| Crystal | Space group | Case | Functional | Remark | Result | expt. |
|---|---|---|---|---|---|---|
| BaCu₄O₄ | No. 125 | La_Ba, 1-in-4 replacement | r2SCAN+D3(BJ)-ATM | - | density of states within about 0.4 eV of the Fermi level 0.532 states/eV per atom; spin polarisation near the Fermi level -29.27 %; net spin moment of the cell 6.891 μB; largest spin moment on one atom 0.353 μB | - |
| ZrNbMo | No. 74 | - | AM05 | - | density of states within about 0.4 eV of the Fermi level 1.054 states/eV per atom | - |
| BeO | P63/m | (0001) surface, 6.9 Å film | HSE06 | - | calculated smallest direct gap 7.513 eV | bulk BeO (P63mc): band gap = 10.6 eV |
| Nb₂Mo₂S₇Se | No. 6 | neutral Va_S (site 1 of 7), relative to the pure elements, supercell of 24 atoms | BEEF-vdW | doubtful: it includes the strain energy of another functional's geometry | formation energy 2.7 eV | - |
| NbPo₂H | No. 160 | - | r2SCAN+rVV10+SOC | doubtful: it includes the strain energy of another functional's geometry | formation energy -0.2 eV per atom | - |
| VCoPtPd | No. 119 | - | SevenNet-l3i5 (machine-learned potential) | without LO-TO splitting | highest zone-center phonon frequency 219 cm⁻¹ | - |
| lead diselenide (PbSe₂) | No. 140 | C_Se, 6.25% C substitution | LDA | - | calculated gap between filled and empty levels 0.000 eV | - |
| PtAg | - | (10-11)-oriented film, ~9 Å thick ({20-21} of the parent hexagonal lattice) | BEEF-vdW | - | work function 4.9 eV | - |
| Cs2Tl3Cl5 | C2/m | (100) surface, 13.3 Å film | LDA | - | ionization potential 5.3 eV | - |
| Ca₆As₃O₂ | No. 69 | Ge_As (8-fold site), 1-in-9 replacement | LDA | doubtful: it includes the strain energy of another functional's geometry | substitution energy 2.2 eV | - |
| TaRhAl₂ | No. 123 | (110) slab, 4.1-Å-thick slab | PBEsol | - | work function 4.4 eV | - |
| alpha-cobalt metal | No. 194 | (0001) slab, 17.9-Å-thick slab | PBEsol+DMFT | - | calculated band gap 0.0 eV | bulk Co (P63/mmc): band gap = 0 eV (a metal, no gap) |
| CoPt₂Ni | No. 166 | (11-20) slab, 5.3-Å-thick slab | HISS | - | calculated band gap 0.0 eV | - |
| Ba6PtSb2 | P31m | Pb substituting for Sb, 1 in 6 | r2SCAN+SOC | doubtful: it includes the strain energy of another functional's geometry | substitution energy 1.0 eV | - |
| La2GaTe | Cmcm | Al substituting for Ga, 1 in 8 | HSE06 | - | density of states within about 0.4 eV of the Fermi level 0.556 states/eV per atom | - |
| SrMg₂P₂O₈ | No. 147 | (10-11) slab, 3.9-Å-thick slab | r2SCAN+rVV10 | - | surface energy 0.7 J/m² | - |
| Nb3ReSe8 | - | neutral Se vacancy (site 3 of 4) in a sheet, 36-atom cell | PBEsol | doubtful: the result may have an error that comes from the set-up or the analysis | work function 5.1 eV | - |
| Ca2ScPt7P3 | I-4m2 | neutral Ne interstitial, 26-atom cell, from the pure elements | BEEF-vdW | doubtful: it includes the strain energy of another functional's geometry | formation energy 3.1 eV | - |
| WV2IrO8 | Imm2 | Mo substituting for V (site 2 of 2), 1 in 6 | HSE12s | - | density of states within about 0.4 eV of the Fermi level 0.000 states/eV per atom; net spin moment of the cell 8 μB; largest spin moment on one atom 1.664 μB | - |
| Ga₃N₂P | No. 44 | (100) slab, 8.5-Å-thick slab | PBEsol | - | ionization potential 5.5 eV | - |
| IrPdSi₂ | No. 26 | (010) slab, 18.2-Å-thick slab | HSE06 | - | calculated band gap 0.0 eV | - |
| wolframite-type scandium orthotantalate | - | Pt_Sc, 1-in-4 replacement | r2SCAN | - | substitution energy 10.0 eV | - |
| RbCdInCl₆ | No. 149 | - | HSE06 | - | calculated widest gap near the Fermi level 5.007 eV; calculated gap between filled and empty levels 5.007 eV | - |
| Ca₂Pt₃InAl₄ | No. 115 | - | PBEsol | - | formation energy -0.8 eV per atom | - |
| Ta3Mo2 | I4/mmm | (110) surface, 6.8 Å film | HSE06 | doubtful: it includes the strain energy of another functional's geometry | surface energy 2.9 J/m² | - |
| Ag₂Cu₇ | No. 162 | - | r2SCAN | - | density of states within about 0.4 eV of the Fermi level 0.292 states/eV per atom | - |
| ordered Hf₀.₅Ti₀.₅Si₂ | No. 51 | - | PET-OMat-S (machine-learned potential) | without LO-TO splitting | highest zone-center phonon frequency 439 cm⁻¹ | - |
| SrNiGa₃ | No. 107 | - | PET-OMat-S (machine-learned potential) | - | shear modulus (Hill average) 27.33 GPa; Young's modulus (Hill average) 71.39 GPa; elastic constant C11 100.2 GPa; elastic constant C12 27.73 GPa; elastic constant C13 51.36 GPa; elastic constant C33 93.75 GPa | - |
| ordered Si₀.₅Ge₀.₅ | No. 51 | Sn_Si (site 3 of 3), 1-in-24 replacement | r2SCANh | - | calculated widest gap near the Fermi level 1.011 eV; calculated gap between filled and empty levels 1.011 eV | Si0.5Ge0.5 (alloy, amorphous): optical gap = 1.43 eV (film, hydrogenated a-Si,Ge:H, about 50 at.% Ge, magnetron sputtered, Tauc plot) |
| tellurium (Te) | No. 221 | I_Te, 1-in-64 replacement | LDA | doubtful: it includes the strain energy of another functional's geometry | substitution energy -0.3 eV | - |
| TiNiSi | No. 189 | - | HSE06 | doubtful: it includes the strain energy of another functional's geometry | formation energy -0.8 eV per atom | - |
| InBiS₂ | No. 8 | - | r2SCAN+rVV10+SOC | - | volume 26 Å³ per atom | - |